Calculated properties

## dried amorphous SiO2, with strained, exposed Si and 1.4 free OH per nm², C atom (in C6H18MoN3; bonded to 3 H and N; one of 6 alike) of reacted Mo(NMe2)4 (split into C6H18MoN3 (on O) and C2H6N (on Si)), coverage 0.69 per nm²
PBEsol ΔSCF on r2SCAN+rVV10 geometries results
remark: its lab check passed, but had no case like this; one small patch, and a learned potential made the glass; the surface is metastable, as it has a lower form; other products may be lower
E_B(C 1s) (adsorbate-free surface E_vac = 0, calibrated to one experimental line): 290.52 eV

## α-AlF3(01-12) with one added AlF3 unit, reaction Al(NMe2)* + 2 F* → AlF2(NMe2)(g) at the added Al atom (originally bonded to 5 F), 1.92 nm² cell
RPBE//r2SCAN+rVV10 results
remark: not checked against measurements
desorption energy (E_des) of the etch product: 1.80 eV

## β-Si3N4(0001) with 6.0 NH2 and 6.0 NH per nm², etch step (*N)2(*NH)Si(OH) + HF(g) + H2O(g) → (*N)2SiF(OH)···*NH2 + H2O(g) (HF adding across the Si-N back bond (to *NH), with H2O as the proton's relay), 1.50 nm² cell
r2SCAN+rVV10 results
ZPE correction to E_a (adsorbed state → TS): -0.12 eV
change in zero-point energy from the separated reactants to the transition state: 0.07 eV
vibrational zero-point term in the energy of co-adsorption of both unreacted molecules: 0.19 eV
ZPE(separated products) − ZPE(separated reactants): 0.12 eV

## (31-44) twin–matrix interface in WC-type WC
r2SCAN results
remark: not checked against measurements
work of separation W_sep to relaxed, clean crystal surfaces: 4.49 J m⁻²
bulk work of separation W_sep for the same planes as the GB: 8.45 J m⁻²

## amorphous In-Ga-Zn oxide (In:Ga:Zn = 2:1:1), Zn atom (bonded to 4 O; 3.27 Å from the defect) at an O vacancy holding one H (charge +1; as H on metal; the missing O was bonded to 1 In and 2 Ga; nearest metals In at 1.9 Å, Ga at 2.4 Å, Ga at 2.7 Å, Zn at 3.2 Å and Zn at 3.3 Å)
r2SCAN results
remark: such values missed their lab check; a learned potential made the glass
⁶⁷Zn quadrupole coupling constant (C_Q): -32.5 MHz
EFG asymmetry parameter η: 0.83

## amorphous InGaZnO4 (cooled at 3 K/ps), Zn atom (neighbours O at 1.94, 2.04 and 2.06 Å; nearest metal Ga at 2.88 Å; 1.97 Å from the defect) at an O vacancy (charge +1; the missing O was bonded to 1 In, 1 Ga and 2 Zn; nearest metals Ga at 1.9 Å, Zn at 2.0 Å, Zn at 2.3 Å, In at 2.5 Å and Zn at 3.0 Å)
LAK on r2SCAN geometries results
remark: not checked against measurements; a learned potential made the glass; the isotropic part lacks core polarization; this form is never the stable one in HSE06
Fermi contact term a_iso for ⁶⁷Zn: 128 MHz
smallest-magnitude principal value of the ⁶⁷Zn hyperfine tensor: 120 MHz
⁶⁷Zn hyperfine principal value (intermediate in magnitude): 122 MHz
largest-magnitude principal component of the zinc-67 hyperfine interaction: 142 MHz

## wet chemical oxidation of the Ge-S bond in GeS2 (cluster model GeH2(OH)-SGeH3) by aqueous Br2, with 3 more explicit water molecules and 1 mol dm⁻³ etchant, oxidation in more than one step, not the most favourable route found
ωB97M-V/SMD//B3LYP-D4 results
remark: this method missed its lab check; rough, as a constrained structure stands in for a saddle; the vibrations don't confirm a saddle
ΔG‡ at 25 °C (maximum rise in G from the reactants or any prior minimum): 31.2 kJ/mol

## the reaction CHCHC(C)O* → CCHC(C)O* + H* on Ru(10-15)
optB88-vdW//rev-vdW-DF2 results
remark: the same calculation in rev-vdW-DF2 missed its lab check
intrinsic activation energy of the surface step, from the adsorbed reactant: 0.34 eV

## Rh on Ta's site in amorphous Ru50Ta50, mean over sites
RPBE on r2SCAN geometries results
remark: the same calculation in r2SCAN missed its lab check; a learned potential made the glass; only 2 sites gave a value; sites were chosen for an easy hop of the host's atom
ΔQ relative to Ta self-diffusion (ΔE_m − E_b, vacancy mechanism, E_b > 0 for attraction): 0.53 eV

## monoclinic hafnium(IV) oxide, N_{O}–H_{i} complex, charge 0, at a 3-fold site of O, C1 symmetry, local vibrational mode: the 2nd highest of 2, a bend or wag of H across its bond to N
PBEsol at r2SCAN's lattice results
harmonic wavenumber ν̃: 858 cm⁻¹

## RhSi (space group Pnma), interstitial Si
r2SCAN results
remark: not checked against measurements; a lower path may exist
migration volume for diffusion along [100]: 3.9 Å3
ν_0 (Vineyard), a-axis hop: 0.75 THz
magnitude of the unstable-mode frequency at the saddle point along the a direction: 4.5 THz

## the gas-phase reaction Sn(NMe2)3(OH) → Sn(NMe2)3 + OH
PBE0-D3(BJ) results
remark: not checked against measurements
reaction enthalpy for bond cleavage at 298 K: 338.9 kJ/mol
ΔS(298 K, 1 bar) for the reaction: 139 J/(mol K)

## orthorhombic (Pca2_1) ZrO2(001) ferroelectric capacitor with Zr(0001) electrodes at zero bias, 8-cation-plane film, Zr (hcp) strained to match, abrupt contacts, single-domain state, P vs. cubic fluorite
PBEsol on r2SCAN+rVV10 geometries results
remark: the same calculation in r2SCAN+rVV10 missed its lab check; the electrode is strained by up to 6.2%; an electrode reconstructed; includes any change in the interface's bonding
switching-induced shift of the electron injection barrier (P away from minus toward the electrode): -0.20 eV

## a single Ni adatom on bare tetragonal W2N(001), of the β-Mo2N type
RPBE results
remark: the same calculation in r2SCAN+rVV10 missed its lab check on barriers; the adatom is metastable, as it's lower once it enters or rearranges the surface; the surface is metastable, as it has a lower form
minimum activation energy for surface diffusion by hopping: 1.037 eV
second-lowest directional hopping barrier for surface diffusion: 1.080 eV

## diamond cubic Si (space group Fd-3m), B on Si's site next to N on Si's site, in its lowest form at each charge
DD-r2SCAN results
P_min (q = -1, E_F at VBM), lowest principal value of the elastic dipole tensor P_ij (P > 0 for expansion): -26.4 eV
P_2 (principal elastic dipole components ordered P_1 ≤ P_2 ≤ P_3, positive = expansive), q = -1, E_F = E_VBM: -26.4 eV
largest eigenvalue of the defect force-dipole tensor at charge -1, with the Fermi level at the valence band edge (positive when the defect expands the lattice): -4.5 eV

## amorphous Ga-Zn oxide (Ga:Zn = 5:1), O atom (bonded to 3 Ga; 3.01 Å from the defect) at an O vacancy holding one H (charge -1; as H on metal; the missing O was bonded to 3 Ga; nearest metals Ga at 1.5 Å, Ga at 1.7 Å, Ga at 1.9 Å, Ga at 3.3 Å and Ga at 3.5 Å)
HSE06 on r2SCAN geometries results
remark: such values missed their lab check; a learned potential made the glass; metals trap two of the electrons, and in HSE06 such forms are almost never as stable as charge +1
¹⁷O quadrupolar coupling constant C_Q: 5.71 MHz